Calculations on alpha-BeO4S with PBE0@PBE yield a computed largest gap near E_F of 9.803 eV and a computed HOMO-LUMO gap of 9.803 eV.

With MACE-MPA-0 (machine-learned potential), we obtain for the (010) surface of TiSiN2O (Cc) (5.8 Å film) a surface energy of 1.3 J m-2.